Compound & Symmetry & Case & Functional & Remark & Substitutional energy [eV] \\
\hline
SnCa2Se4 & Pbam & bromine substituting for selenium (next to 4 Ca and 1 Sn), 1 in every 16 substituted & LDA & doubtful: it includes the strain energy of another functional's geometry & -1.11 \\
V2MgO4 & Imma & silver substituting for magnesium, 1 in every 4 substituted & optB88-vdW & doubtful: it includes the strain energy of another functional's geometry & 5.09 \\
Au3Pt & P-6m2 & cobalt substituting for platinum, 1 in every 9 substituted & HSE06 & doubtful: the run may have ended in a false, metastable or unconverged electronic or spin state & -0.19 \\
H2P2ZrO6 & - & nitrogen substituting for oxygen in a sheet, 1 in every 18 substituted & r2SCAN & - & 5.22 \\
NbScMg2O6 & R3 & chlorine substituting for oxygen (site 1 of 2), 1 in every 24 substituted & SevenNet-l3i5 (machine-learned potential) & - & 3.48 \\
Nb8C3N5 & Amm2 & chlorine substituting for carbon (site 2 of 3), 1 in every 6 substituted & HSE06 & - & 0.68 \\
In3La9N2 & P-3m1 & sulfur substituting for nitrogen, 1 in every 4 substituted & LDA & doubtful: it includes the strain energy of another functional's geometry & 0.16 \\
TiTaWMo & F-43m & Re substituting for Mo, 1 in 8 & HSE06 & - & -0.96 \\
RuScK2O6 & Fm-3m & lanthanum substituting for scandium, 1 in every 4 substituted & AM05 & doubtful: it includes the strain energy of another functional's geometry & 1.64 \\
cadmium diarsenide (CdAs2) & I4_122 & tungsten substituting for cadmium, 1 in every 8 substituted & AM05 & doubtful: it includes the strain energy of another functional's geometry & 3.85 \\
L12 Co3V & - & ruthenium substituting for vanadium, 1 in every 8 substituted & PET-OMat-S (machine-learned potential) & - & 1.57 \\
Mg3TiRh4 & P4/mmm & Au substituting for Rh, 1 in 16 & PET-OMat-S (machine-learned potential) & - & -0.08 \\
D022 TaPd3 & I4/mmm & Y substituting for Pd (site 2 of 2), 1 in 27 & vdW-DF3-opt1 & doubtful: it includes the strain energy of another functional's geometry & 1.72 \\
RuAg2Zn5 & C2/m & Cu substituting for Zn (next to 4 Ru and 8 Zn), 1 in 20 & PET-OMAD-S (machine-learned potential) & - & 0.07 \\
Cu2Au3Zr3 & P-62m & hafnium substituting for zirconium, 1 in every 9 substituted & SG4 & doubtful: it includes the strain energy of another functional's geometry & 0.02 \\
Zn4S2SeTe & I-4 & antimony substituting for selenium, 1 in every 5 substituted & PET-OMat-S+D3(BJ) (machine-learned potential) & - & 2.23 \\
Cd2ZnTe3 & Cc & S substituting for Te (site 2 of 3), 1 in 18 & r2SCAN+SOC & doubtful: it includes the strain energy of another functional's geometry & -0.42 \\
KAs2 & C2/m & strontium substituting for potassium, 1 in every 12 substituted & r2SCAN & - & -0.02 \\
gamma-copper molybdate & P-1 & chromium substituting for copper (site 2 of 3), 1 in every 6 substituted & r2SCAN & - & -3.89 \\
NiAs-type titanium monoselenide & - & rhenium substituting for titanium, 1 in every 18 substituted & MS1 & doubtful: it includes the strain energy of another functional's geometry & 3.86 \\
hexagonal gallium(III) sulfide & P6_1 & carbon substituting for sulfur (site 3 of 3), 1 in every 18 substituted & SevenNet-0 (machine-learned potential) & - & 5.02 \\
AuPdBaGe2 & Cmme & potassium substituting for barium, 1 in every 6 substituted & HSE06 & - & 1.96 \\
ReCoSr2O6 & P2_1/c & fluorine substituting for oxygen (site 1 of 3), 1 in every 24 substituted & PBEsol & not the ground state & -0.30 \\
tetragonal lead titanate & - & hafnium substituting for lead, 1 in every 8 substituted & PET-OMat-S (machine-learned potential) & - & -2.82 \\